{"formula": "Hf–N bond cleavage in HfF3-NHHf(OH)3 (a cluster model of an oxidized hafnium nitride surface) by OH⁻ in aqueous solution", "case": "microsolvated by 3 additional H2O, c(etchant) = 1 mol/L, bond hydrolysis", "xc": "ωB97M-V/SMD//B3LYP-D4", "remark": "this method missed its lab check; the metal has fewer neighbors than in many solids, so may react far more easily than its film; the metal may hold too few waters; ωB97M-V's barriers on metals are below measured ones; forms with a further bridge, which can be much lower, were left out", "gas-phase electronic energy term in the Gibbs free energy barrier ΔG‡ at 25 °C [kJ/mol]": 61.0, "continuum solvation contribution to the Gibbs energy of activation at 25 °C [kJ/mol]": 16.4, "zero-point component ΔE_ZPE of the Gibbs activation energy at 25 °C [kJ/mol]": 3.9, "ΔH_therm contribution to ΔG‡(25 °C) [kJ/mol]": -3.1, "contribution of the entropy of activation to ΔG‡ at 25 °C (−TΔS‡) [kJ/mol]": 7.1}
{"formula": "Si-N cleavage by aqueous HF/HCl in a Si(CH3)2(NH2)-NHSiH3 cluster representing SiCN", "case": "associative route in 1 M pre-associated etchant with 3 extra explicit solvent waters", "xc": "ωB97M-V/SMD//B3LYP-D4", "remark": "this method missed its lab check; ωB97M-V's Si-N barriers are far below those from measured etch rates", "gas-phase electronic energy term in the Gibbs free energy barrier ΔG‡ at 25 °C [kJ/mol]": 75.8, "continuum solvation contribution to the Gibbs energy of activation at 25 °C [kJ/mol]": -49.5, "zero-point component ΔE_ZPE of the Gibbs activation energy at 25 °C [kJ/mol]": 1.7, "ΔH_therm contribution to ΔG‡(25 °C) [kJ/mol]": -5.0, "contribution of the entropy of activation to ΔG‡ at 25 °C (−TΔS‡) [kJ/mol]": 10.8}
{"formula": "aqueous scission of the Si-Si bond in Si(OH)2-Si by water, assisted by H3PO4, on the edge of a 10-atom silicon cage terminated with H, a cluster model of Si (100)", "case": "3 additional explicit water molecules, 1 M etchant, associative mechanism", "xc": "ωB97M-V/SMD//B3LYP-D4", "remark": "this method missed its lab check", "gas-phase electronic energy term in the Gibbs free energy barrier ΔG‡ at 25 °C [kJ/mol]": 21.3, "continuum solvation contribution to the Gibbs energy of activation at 25 °C [kJ/mol]": 3.3, "zero-point component ΔE_ZPE of the Gibbs activation energy at 25 °C [kJ/mol]": -0.3, "ΔH_therm contribution to ΔG‡(25 °C) [kJ/mol]": -3.2, "contribution of the entropy of activation to ΔG‡ at 25 °C (−TΔS‡) [kJ/mol]": 65.0}
{"formula": "the aqueous cleavage of the Si-O bond of Si(OH)2-O in the ring Si(OH)2O(SiH2O)4 (a cluster model of SiO2) by HO2⁻ (keeping its O-O bond)", "case": "3 further explicit waters, etchant at 1 mol/L, associative path", "xc": "ωB97M-V/SMD//B3LYP-D4", "remark": "this method missed its lab check", "gas-phase electronic energy term in the Gibbs free energy barrier ΔG‡ at 25 °C [kJ/mol]": 33.4, "continuum solvation contribution to the Gibbs energy of activation at 25 °C [kJ/mol]": 17.9, "zero-point component ΔE_ZPE of the Gibbs activation energy at 25 °C [kJ/mol]": -0.5, "ΔH_therm contribution to ΔG‡(25 °C) [kJ/mol]": -3.3, "contribution of the entropy of activation to ΔG‡ at 25 °C (−TΔS‡) [kJ/mol]": 7.7}
{"formula": "Ge-F cleavage by HF2⁻(aq) in Ge(OH)3-F", "case": "3 additional explicit water molecules, 1 M etchant, associative mechanism", "xc": "ωB97M-V/SMD//B3LYP-D4", "remark": "this method missed its lab check", "gas-phase electronic energy term in the Gibbs free energy barrier ΔG‡ at 25 °C [kJ/mol]": 72.5, "continuum solvation contribution to the Gibbs energy of activation at 25 °C [kJ/mol]": -37.2, "zero-point component ΔE_ZPE of the Gibbs activation energy at 25 °C [kJ/mol]": -9.0, "ΔH_therm contribution to ΔG‡(25 °C) [kJ/mol]": 0.4, "contribution of the entropy of activation to ΔG‡ at 25 °C (−TΔS‡) [kJ/mol]": -2.0}
{"formula": "wet-etch step in which aqueous HF2⁻ breaks the W-O bond of the WO3 cluster model WO2(OH)-OWO2OH", "case": "3 additional explicit waters, etchant concentration 1 mol/L, via initial coordination of the entering group to the metal", "xc": "ωB97M-V/SMD//B3LYP-D4", "remark": "this method missed its lab check; the metal has fewer neighbors than in many solids, so may react far more easily than its film; the metal may hold too few waters; ωB97M-V's barriers on metals are below measured ones; forms with a further bridge, which can be much lower, were left out", "gas-phase electronic energy term in the Gibbs free energy barrier ΔG‡ at 25 °C [kJ/mol]": 61.5, "continuum solvation contribution to the Gibbs energy of activation at 25 °C [kJ/mol]": 1.0, "zero-point component ΔE_ZPE of the Gibbs activation energy at 25 °C [kJ/mol]": -6.7, "ΔH_therm contribution to ΔG‡(25 °C) [kJ/mol]": 0.0, "contribution of the entropy of activation to ΔG‡ at 25 °C (−TΔS‡) [kJ/mol]": -3.1}
{"formula": "aqueous HF2⁻ etch step that cleaves the Si-H bond of SiH(NH2)2-H (a cluster representing H-rich nitride or polysilazane)", "case": "3 additional explicit water molecules, 1 M etchant, associative mechanism", "xc": "ωB97M-V/SMD//B3LYP-D4", "remark": "this method missed its lab check; probably overstates the barrier, as another protonated group would leave first", "gas-phase electronic energy term in the Gibbs free energy barrier ΔG‡ at 25 °C [kJ/mol]": 111.3, "continuum solvation contribution to the Gibbs energy of activation at 25 °C [kJ/mol]": -17.4, "zero-point component ΔE_ZPE of the Gibbs activation energy at 25 °C [kJ/mol]": -12.0, "ΔH_therm contribution to ΔG‡(25 °C) [kJ/mol]": -2.7, "contribution of the entropy of activation to ΔG‡ at 25 °C (−TΔS‡) [kJ/mol]": 9.1}
{"formula": "the aqueous oxidation of the Si-Si bond of SiH(OH)-SiH2 in the ring SiH(OH)(SiH2)5 (a cluster model of amorphous silicon) by HO2⁻", "case": "3 further explicit waters, etchant at 1 mol/L, multistep oxidation", "xc": "ωB97M-V/SMD//B3LYP-D4", "remark": "this method missed its lab check", "gas-phase electronic energy term in the Gibbs free energy barrier ΔG‡ at 25 °C [kJ/mol]": 26.2, "continuum solvation contribution to the Gibbs energy of activation at 25 °C [kJ/mol]": 4.5, "zero-point component ΔE_ZPE of the Gibbs activation energy at 25 °C [kJ/mol]": -2.0, "ΔH_therm contribution to ΔG‡(25 °C) [kJ/mol]": -0.7, "contribution of the entropy of activation to ΔG‡ at 25 °C (−TΔS‡) [kJ/mol]": 3.0}